MgTiCu₄In₂ in P4/mmm by PET-OMat-S (machine-learned potential) -> lowest optical phonon at the zone centre (negative if imaginary) 35.70 cm⁻¹
zircon-type lutetium orthovanadate, (001) plane strained biaxially by +2.4%, remaining dimensions unchanged by DFT (PBEsol) -> lowest optical phonon at the zone centre (negative if imaginary) 97.30 cm⁻¹
CsSrH₂F in P4/mmm, pressurized to 1 GPa by DFT-LDA -> lowest optical phonon at the zone centre (negative if imaginary) 24.13 cm⁻¹, mean electronic relative permittivity 3.243, long-wavelength refractive index (mean over directions) 1.801, birefringence (extraordinary less ordinary index) -0.007
Ti3SiC in Pm-3m, on the lattice of Ti3GaC by PET-OMat-S (machine-learned potential) -> lowest optical phonon at the zone centre (negative if imaginary) 115.8 cm⁻¹